Calculated properties

At the HSE06+D3 level, ZrPtSe4 (C2/m) shows a mean atomic volume of 24.3 Å3/atom.